Simulation summary

Compound	Symmetry	System	Functional	Result
CoNiZrSi2	F222	on the lattice of CoPdZrSi2	HSE06	computed band gap 0.00 eV
BaSiN₂O₈	C2/m, No. 12	-	PBEsol	computed minimum vertical band gap 3.322 eV
Ca₂Ir₃As₄	P4mm, No. 99	-	r2SCAN	cell volume per atom 19.1 A^3/atom
CsMg₂Cd₂As₃	Pmmm, No. 47	-	r2SCAN	cell volume per atom 27.5 A^3/atom